According to r2SCAN+U+rVV10, Rb2MoI2Cl4 in I4/mmm has a max. atomic moment of 1.44 Bohr magnetons, a volume magnetization μ0M of 0.00 T and an energy by which FM order is favored over the best competing order of -6 meV per magnetic atom. At the r2SCAN+U level, MnP2O7 in P63/m (remark: the magnetic order is undecided) shows a max. atomic moment of 2.58 Bohr magnetons, a volume magnetization μ0M of 0.29 T and an energy by which FM order is favored over the best competing order of 0.0 meV per magnetic atom. According to r2SCAN+rVV10, RuTcCl6 in P-31m has a max. atomic moment of 1.78 Bohr magnetons, a volume magnetization μ0M of 0.00 T and an energy by which FM order is favored over the best competing order of -121 meV per magnetic atom. According to PBE, Eu2OCl2 in P-3m1 has a max. atomic moment of 6.68 Bohr magnetons, a volume magnetization μ0M of 1.25 T, a magnitude of the spin polarisation P at the Fermi energy of 100 % and an energy by which FM order is favored over the best competing order of 0.0 meV per magnetic atom. At the r2SCAN level, TiFe3Co4 in P4/mmm shows a max. atomic moment of 3.15 Bohr magnetons, a volume magnetization μ0M of 1.86 T, a magnitude of the spin polarisation P at the Fermi energy of 1 % and an energy by which FM order is favored over the best competing order of 277 meV per magnetic atom. According to r2SCAN, Sr2FeCuP2F2 in Pccm has a max. atomic moment of 2.82 Bohr magnetons, a volume magnetization μ0M of 0.00 T and an energy by which FM order is favored over the best competing order of -336 meV per magnetic atom. According to r2SCAN, Ac2NiCoO6 in R-3 has a max. atomic moment of 1.44 Bohr magnetons, a volume magnetization μ0M of 0.29 T and an energy by which FM order is favored over the best competing order of 32 meV per magnetic atom. At the r2SCAN level, LaCoSn in P4/nmm shows a max. atomic moment of 1.73 Bohr magnetons, a volume magnetization μ0M of 0.00 T and a magnitude of the spin polarisation P at the Fermi energy of 0.0 %.